PBE0-D3(BJ)/SMD//B3LYP-D4 with no outer waters run on reduction of aqueous [SnCl2(OH)2(H2O)2] by 2 electrons and 2 H⁺ to give [SnCl2(H2O)] and 3 H2O (remark: the same calculation in ωB97M-V/SMD missed its lab check; the method's mean absolute error on like measurements is 0.38 V) finished: standard reduction potential vs. SHE = 0.54 V
LC-ωPBE-D3(BJ)/SMD//B3LYP-D4 with no outer waters run on cathodic reaction of [GeCl(OH)4]⁻ with 2 H⁺ and 2 e⁻ to give [GeCl(OH)2]⁻ and 2 H2O in aqueous media (remark: the same calculation in ωB97M-V/SMD missed its lab check; the method's mean absolute error on like measurements is 0.44 V) finished: standard reduction potential vs. SHE = -0.21 V
PBE0-D3(BJ)/SMD//B3LYP-D4 with no outer waters and a literature proton hydration energy run on half-reaction [MoOF(OH)3(H2O)]⁻(aq) + e⁻ ⇌ [MoF(OH)5]²⁻(aq) (remark: the same calculation in ωB97M-V/SMD missed its lab check; the method's mean absolute error on like measurements is 0.38 V) finished: standard reduction potential vs. SHE = -1.43 V
ωB97M-V/SMD//B3LYP-D4 with no outer waters run on cathodic reaction of [PtCl(OH)4(H2O)]⁻ with 2 H⁺ and 2 e⁻ to give [PtCl(OH)2(H2O)]⁻ and 2 H2O in aqueous media (remark: this method missed its lab check; the method's mean absolute error on like measurements is 0.49 V) finished: standard reduction potential vs. SHE = 1.07 V
PBE0-D3(BJ)/SMD//B3LYP-D4 with 12 explicit outer waters run on aqueous half-reaction [WOF2(OH)2]⁻ + H2O + e⁻ ⇌ [WF2(OH)4]²⁻ (remark: the method's mean absolute error on like measurements is 0.19 V) finished: standard reduction potential vs. SHE = -1.25 V
PBE0-D3(BJ)/SMD//B3LYP-D4 with 12 explicit outer waters run on the aqueous half-reaction [CeF4(H2O)4] + e⁻ ⇌ [CeF4(H2O)3]⁻ + H2O (remark: the method's mean absolute error on like measurements is 0.19 V) finished: standard reduction potential vs. SHE = 1.10 V
r²SCAN-D4/SMD//B3LYP-D4 with 12 explicit outer waters run on 2+/1+ couple of [TiCl(OH)(H2O)4] in water (remark: the method's mean absolute error on like measurements is 0.30 V) finished: standard reduction potential vs. SHE = -0.36 V
ωB97M-V/SMD//B3LYP-D4 with no outer waters and a literature proton hydration energy run on [TiCl(OH)4]⁻/[TiCl(OH)4]²⁻ redox couple in water (remark: this method missed its lab check; the method's mean absolute error on like measurements is 0.49 V) finished: standard reduction potential vs. SHE = -1.12 V
r²SCAN-D4/SMD//B3LYP-D4 with 12 explicit outer waters run on 1e⁻/1H⁺ reduction of [WO2F4]²⁻ to [WOF4(OH)]²⁻ in water (remark: the method's mean absolute error on like measurements is 0.30 V) finished: standard reduction potential vs. SHE = -0.70 V
ωB97M-V/C-PCM//B3LYP-D4 with no outer waters run on the aqueous half-reaction [GeCl2(OH)2(H2O)] + 2 H⁺ + 2 e⁻ ⇌ [GeCl2(H2O)] + 2 H2O (remark: the same calculation in ωB97M-V/SMD missed its lab check) finished: standard reduction potential vs. SHE = -0.01 V
PBE0-D3(BJ)/SMD//B3LYP-D4 with no outer waters and a literature proton hydration energy run on the aqueous half-reaction [TiCl4(H2O)2] + e⁻ ⇌ [TiCl4(H2O)2]⁻ (remark: the same calculation in ωB97M-V/SMD missed its lab check; the method's mean absolute error on like measurements is 0.38 V) finished: standard reduction potential vs. SHE = 0.32 V
PBE0-D3(BJ)/SMD//B3LYP-D4 with 12 explicit outer waters run on electrode reaction [VOCl2(H2O)3](aq) + e⁻ → [VCl2(OH)2(H2O)2]⁻(aq) (remark: the method's mean absolute error on like measurements is 0.19 V) finished: standard reduction potential vs. SHE = 0.29 V